Q: What does r2SCAN+rVV10 give for RbCuCl2 (space group #166)?
A: The atomic volume is 39 Å³/atom.

Task: estimate the r²SCAN result for Zr2Nb3Fe (space group #166).
Answer: atomic volume 19 Å³/atom

Q: What does r²SCAN give for FrAm(SeO4)2 (space group #2)?
A: The atomic volume is 20 Å³/atom.

Q: What does r2SCAN+rVV10 give for Gd2H2Br3Cl (space group P3m1)?
A: The atomic volume is 22 Å³/atom.

Q: What does r²SCAN give for YPtSi (space group #109)?
A: The atomic volume is 20 Å³/atom.

Q: What does r²SCAN give for Ir2TiIn (space group #139)?
A: The atomic volume is 16 Å³/atom.

Q: What does r²SCAN give for GdNi2Hg (space group Pmma)?
A: The atomic volume is 17 Å³/atom.

Q: What does r2SCAN+rVV10 give for CsLiHfSe3 (space group P21/m)?
A: The atomic volume is 28 Å³/atom.

Task: estimate the r²SCAN result for KVF6 (space group #148).
Answer: atomic volume 14 Å³/atom

Task: estimate the r²SCAN result for PaTi4S8 (space group R-3m).
Answer: atomic volume 20 Å³/atom

Task: estimate the r²SCAN result for Ba12Pd6In (space group Im-3).
Answer: atomic volume 40 Å³/atom

Task: estimate the r²SCAN result for Ca2RuRhSi2 (space group #115).
Answer: atomic volume 20 Å³/atom